{"compound": "breaking of the Si-Ge bond in a cluster model of SiGe, SiF₃-Ge(GeH₃)₃, on reaction with OH⁻ in the aqueous phase", "system": "plus 3 explicit H2O, etchant conc. 1 M, proceeding associatively", "method": "r2SCAN-D4/SMD//B3LYP-D4", "remark": "this method missed its lab check; rough, as its top isn't a saddle; ωB97M-V's barriers for Ge and SiGe are far above those from measured etch rates", "activation free energy at 25 °C (largest rise from the reactants or any earlier minimum) [kJ/mol]": 36.0, "log10(k_Eyring/s⁻¹) per bond at 25 °C with 1 mol/L etchant": 6.5}
{"compound": "H₃PO₄-mediated cleavage of the Si–N bond in the Si-rich SiN_x cluster Si(SiH₃)₃–NHSiH₃ in aqueous solution", "system": "adduct-free direct pathway, 1 M etchant, 3 added explicit waters", "method": "PBE0-D3(BJ)/SMD//B3LYP-D4", "remark": "this method missed its lab check; rough, as its top isn't a saddle; ωB97M-V's Si-N barriers are far below those from measured etch rates", "activation free energy at 25 °C (largest rise from the reactants or any earlier minimum) [kJ/mol]": 62.0, "log10(k_Eyring/s⁻¹) per bond at 25 °C with 1 mol/L etchant": 1.9}
{"compound": "combined attack of HF and H₃O⁺ on a MoO₂(OH)-OMoO₂OH cluster representing MoO₃ with Mo–O bond rupture in aqueous medium", "system": "explicit solvation by 3 extra waters, 1 molar etchant in preassociated form, bond from metal to entering group formed first", "method": "ωB97M-V/C-PCM//B3LYP-D4", "remark": "this method missed its lab check; rough, as its top isn't a saddle; the metal has fewer neighbors than in many solids, so may react far more easily than its film; the metal may hold too few waters; ωB97M-V's barriers on metals are below measured ones; forms with a further bridge, which can be much lower, were left out", "activation free energy at 25 °C (largest rise from the reactants or any earlier minimum) [kJ/mol]": 50.8, "common logarithm of the transition-state theory (TST) rate per bond per second with 1 molar pre-associated etchant at 25 °C": 3.9}
{"compound": "Si–N bond cleavage in Si(OH)₃-N(CH₃)SiH₃ (a cluster model of SiCN) by HF in aqueous solution", "system": "plus 3 explicit H2O, etchant conc. 1 M, proceeding associatively", "method": "PBE0-D3(BJ)/SMD//B3LYP-D4", "remark": "this method missed its lab check; ωB97M-V's Si-N barriers are far below those from measured etch rates", "activation free energy at 25 °C (largest rise from the reactants or any earlier minimum) [kJ/mol]": 42.2, "log10(k_Eyring/s⁻¹) per bond at 25 °C with 1 mol/L etchant": 5.4}
{"compound": "wet-etch reaction in which liquid water breaks the Ge-Ge bond of germanium modeled as a GeH₂(GeH₃)-GeH₃ cluster", "system": "in neat water with 4 additional explicit waters, direct route without adduct formation", "method": "ωB97M-V/C-PCM//B3LYP-D4", "remark": "this method missed its lab check; ωB97M-V's barriers for Ge and SiGe are far above those from measured etch rates", "activation free energy at 25 °C (largest rise from the reactants or any earlier minimum) [kJ/mol]": 187.5, "log10 of the pseudo-first-order Eyring rate constant per bond in s⁻¹ at 25 °C in pure water": -20.1}
{"compound": "the aqueous oxidation of the Si-Ge bond of SiF3-Ge(GeH3)3 (a cluster model of SiGe) by HO2⁻", "system": "3 further explicit waters, etchant at 1 mol/L, an alternative to the lowest path found, multistep oxidation", "method": "ωB97M-V/SMD//B3LYP-D4", "remark": "this method missed its lab check; rough, as a constrained structure stands in for a saddle; ωB97M-V's barriers for Ge and SiGe are far above those from measured etch rates", "activation free energy at 25 °C (largest rise from the reactants or any earlier minimum) [kJ/mol]": 56.1}
{"compound": "neutral Si–O bond hydrolysis in SiF₃–OSiH₃ (SiO₂ cluster model) in water", "system": "with 1 more explicit water, in pure H2O, adduct-forming associative path", "method": "ωB97M-V/C-PCM//B3LYP-D4", "remark": "this method missed its lab check", "activation free energy at 25 °C (largest rise from the reactants or any earlier minimum) [kJ/mol]": 62.1, "log10 of the pseudo-first-order Eyring rate constant per bond in s⁻¹ at 25 °C in pure water": 1.9}
{"compound": "the aqueous cleavage of the Si-O bond of Si(OH)3-OH by F⁻", "system": "2 further explicit waters, etchant at 1 mol/L, associative path", "method": "ωB97M-V/C-PCM//B3LYP-D4", "remark": "this method missed its lab check", "activation free energy at 25 °C (largest rise from the reactants or any earlier minimum) [kJ/mol]": 62.4, "log10(k_Eyring/s⁻¹) per bond at 25 °C with 1 mol/L etchant": 1.9}
{"compound": "the aqueous cleavage of the Si-O bond of Si(CH2Cl)(CH3)2-OSiH3 (a cluster model of a silylated oxide or low-k film) by water", "system": "3 further explicit waters, in pure water, an alternative to the lowest path found, associative path", "method": "r2SCAN-D4/SMD//B3LYP-D4", "remark": "this method missed its lab check", "activation free energy at 25 °C (largest rise from the reactants or any earlier minimum) [kJ/mol]": 122.8}
{"compound": "bond-cleaving attack of HF, accompanied by H₃PO₄, on the Si–N bond of the Si3N4 cluster model Si(NH₂)₃-NH₂ in water", "system": "associative mechanism, not the lowest pathway located, 3 additional explicit waters, preformed etchant complex at 1 mol/L", "method": "ωB97M-V/C-PCM//B3LYP-D4", "remark": "this method missed its lab check; rough, as a constrained structure stands in for a saddle; ωB97M-V's Si-N barriers are far below those from measured etch rates", "activation free energy at 25 °C (largest rise from the reactants or any earlier minimum) [kJ/mol]": 38.4}
{"compound": "NH₃-aided water attack on the Si–H bond of Si(OSiH₃)₂(SiH₃)–H in aqueous solution, modelling the native oxide of silicon", "system": "plus 3 explicit H2O, etchant conc. 1 M, proceeding associatively", "method": "r2SCAN-D4/SMD//B3LYP-D4", "remark": "this method missed its lab check", "activation free energy at 25 °C (largest rise from the reactants or any earlier minimum) [kJ/mol]": 41.9, "log10(k_Eyring/s⁻¹) per bond at 25 °C with 1 mol/L etchant": 5.4}
{"compound": "the aqueous cleavage of the Ge-H bond of GeH3-H by F⁻ with NH4⁺", "system": "3 further explicit waters, etchant at 1 mol/L, its parts already together, direct path with no adduct", "method": "DLPNO-CCSD(T)/CBS//B3LYP-D4 plus ωB97M-V/SMD solvation", "remark": "this method missed its lab check; ωB97M-V's barriers for Ge and SiGe are far above those from measured etch rates", "activation free energy at 25 °C (largest rise from the reactants or any earlier minimum) [kJ/mol]": 163.1, "common logarithm of the transition-state theory (TST) rate per bond per second with 1 molar pre-associated etchant at 25 °C": -15.8}
{"compound": "aqueous-phase scission of the Si-C linkage by H₃PO₄ in the Si(OSiH₃)₂(OH)-CH₃ cluster representing a low-κ SiCOH dielectric", "system": "adduct-free direct pathway, 1 M etchant, 3 added explicit waters", "method": "PBE0-D3(BJ)/SMD//B3LYP-D4", "remark": "this method missed its lab check", "activation free energy at 25 °C (largest rise from the reactants or any earlier minimum) [kJ/mol]": 182.8, "log10(k_Eyring/s⁻¹) per bond at 25 °C with 1 mol/L etchant": -19.2}
{"compound": "SiH(SiH₃)₂-SiH₃ + H₂O₂ + H₃O⁺ in water, oxidation at the Si-Si bond (cluster model of silicon)", "system": "microsolvated by 3 additional waters, 1 M etchant with its components preassociated, oxidation in a single step", "method": "r2SCAN-D4/SMD//B3LYP-D4", "remark": "this method missed its lab check; another saddle is lower in this method", "activation free energy at 25 °C (largest rise from the reactants or any earlier minimum) [kJ/mol]": 106.0, "common logarithm of the transition-state theory (TST) rate per bond per second with 1 molar pre-associated etchant at 25 °C": -5.8}
{"compound": "the aqueous cleavage of the Si-N bond of Si(OSiH3)2(NH2)-NHSiH3 (a cluster model of silicon oxynitride) by OH⁻ with N(CH3)4⁺", "system": "3 further explicit waters, etchant at 1 mol/L, its parts already together, an alternative to the lowest path found, associative path", "method": "PBE0-D3(BJ)/SMD//B3LYP-D4", "remark": "this method missed its lab check; ωB97M-V's Si-N barriers are far below those from measured etch rates", "activation free energy at 25 °C (largest rise from the reactants or any earlier minimum) [kJ/mol]": 65.8}
{"compound": "hydrolytic cleavage of the Ge–O bond in a Ge(OH)₃-OSiH₃ cluster representing the oxide of SiGe in water", "system": "+6 explicit H2O, pure H2O, associative", "method": "r2SCAN-D4/SMD//B3LYP-D4", "remark": "this method missed its lab check", "activation free energy at 25 °C (largest rise from the reactants or any earlier minimum) [kJ/mol]": 34.6, "log10 of the pseudo-first-order Eyring rate constant per bond in s⁻¹ at 25 °C in pure water": 6.7}
{"compound": "breaking of the Ga-O bond in a cluster model of Ga₂O₃, GaCl₂(H₂O)-OGa(OH)₂(H₂O), on reaction with OH⁻ in the aqueous phase", "system": "explicit solvation by 3 extra waters, 1 molar etchant, hydrolytic mechanism", "method": "r2SCAN-D4/SMD//B3LYP-D4", "remark": "this method missed its lab check; the metal has fewer neighbors than in many solids, so may react far more easily than its film; the metal may hold too few waters; ωB97M-V's barriers on metals are below measured ones; forms with a further bridge, which can be much lower, were left out", "activation free energy at 25 °C (largest rise from the reactants or any earlier minimum) [kJ/mol]": 27.8, "log10(k_Eyring/s⁻¹) per bond at 25 °C with 1 mol/L etchant": 7.9}
{"compound": "Si–Ge bond oxidation in Si(GeH₃)₂(OH)-GeH₃ (SiGe cluster model) by aqueous H₂SO₅", "system": "3 additional explicit water molecules, 1 M preassociated etchant, stepwise oxidation", "method": "PBE0-D3(BJ)/SMD//B3LYP-D4", "remark": "this method missed its lab check; ωB97M-V's barriers for Ge and SiGe are far above those from measured etch rates", "activation free energy at 25 °C (largest rise from the reactants or any earlier minimum) [kJ/mol]": 81.1, "common logarithm of the transition-state theory (TST) rate per bond per second with 1 molar pre-associated etchant at 25 °C": -1.4}
{"compound": "Ta–O bond cleavage in TaO(OH)₂-OTaO(OH)₂ (a cluster model of Ta₂O₅) by H₂SO₄ in aqueous solution", "system": "with 3 extra explicit solvent waters and 1 molar etchant (already assembled), an alternative to the lowest-lying pathway found, new ligand first attaches to the metal center", "method": "r2SCAN-D4/SMD//B3LYP-D4", "remark": "this method missed its lab check; the metal has fewer neighbors than in many solids, so may react far more easily than its film; the metal may hold too few waters; ωB97M-V's barriers on metals are below measured ones; forms with a further bridge, which can be much lower, were left out", "activation free energy at 25 °C (largest rise from the reactants or any earlier minimum) [kJ/mol]": 57.0}
{"compound": "the aqueous cleavage of the Al-O bond of Al(OH)F(H2O)-OAl(OH)2(H2O) (a cluster model of Al2O3) by HF", "system": "3 further explicit waters, etchant at 1 mol/L, a path on which the metal first binds the new group", "method": "ωB97M-V/SMD//B3LYP-D4", "remark": "this method missed its lab check; the metal has fewer neighbors than in many solids, so may react far more easily than its film; the metal may hold too few waters; ωB97M-V's barriers on metals are below measured ones; forms with a further bridge, which can be much lower, were left out", "activation free energy at 25 °C (largest rise from the reactants or any earlier minimum) [kJ/mol]": 49.8, "log10(k_Eyring/s⁻¹) per bond at 25 °C with 1 mol/L etchant": 4.1}
{"compound": "aqueous cleavage of the Si-N bond of Si(OH)₂F-NHSiH₃ (a cluster model of silicon nitride) by the HO₂⁻ anion with its O-O bond intact", "system": "plus 3 explicit H2O, etchant conc. 1 M, proceeding associatively", "method": "ωB97M-V/SMD//B3LYP-D4", "remark": "this method missed its lab check; ωB97M-V's Si-N barriers are far below those from measured etch rates", "activation free energy at 25 °C (largest rise from the reactants or any earlier minimum) [kJ/mol]": 37.8, "log10(k_Eyring/s⁻¹) per bond at 25 °C with 1 mol/L etchant": 6.2, "dilute-limit log k at 25 °C (k = second-order Eyring rate constant per bond in M⁻¹ s⁻¹)": 9.8}
{"compound": "aqueous-phase B–O bond breaking in the BF₂-OSi(OH)₃ borosilicate-glass cluster model by anionic OH⁻ with N(CH₃)₄⁺", "system": "associative mechanism, not the lowest pathway located, 3 additional explicit waters, preformed etchant complex at 1 mol/L", "method": "ωB97M-V/SMD//B3LYP-D4", "remark": "this method missed its lab check; rough, as a constrained structure stands in for a saddle", "activation free energy at 25 °C (largest rise from the reactants or any earlier minimum) [kJ/mol]": 106.6}
{"compound": "aqueous Zr(OH)₃-OZr(OH)₃ + H₂O₂ reaction (Zr–O cleaved, etchant O–O bond preserved, ZrO₂ cluster model)", "system": "1 M etchant, 3 more waters treated explicitly, bond from the metal to the incoming group forms first", "method": "PBE0-D3(BJ)/SMD//B3LYP-D4", "remark": "this method missed its lab check; the metal has fewer neighbors than in many solids, so may react far more easily than its film; the metal may hold too few waters; ωB97M-V's barriers on metals are below measured ones; forms with a further bridge, which can be much lower, were left out", "activation free energy at 25 °C (largest rise from the reactants or any earlier minimum) [kJ/mol]": 47.6, "log10(k_Eyring/s⁻¹) per bond at 25 °C with 1 mol/L etchant": 4.4}
{"compound": "Ti-O bond breaking by H2O, with assistance from NH₃, in the water-solvated Ti(OH)₃-OTi(OH)₃ cluster model of TiO₂", "system": "explicit solvation by 3 extra waters, 1 molar etchant, hydrolytic mechanism", "method": "ωB97M-V/SMD//B3LYP-D4", "remark": "this method missed its lab check; B3LYP-D4 and ωB97M-V disagree, so the saddle may be misplaced; the metal has fewer neighbors than in many solids, so may react far more easily than its film; the metal may hold too few waters; ωB97M-V's barriers on metals are below measured ones; forms with a further bridge, which can be much lower, were left out", "activation free energy at 25 °C (largest rise from the reactants or any earlier minimum) [kJ/mol]": 29.1, "log10(k_Eyring/s⁻¹) per bond at 25 °C with 1 mol/L etchant": 7.7}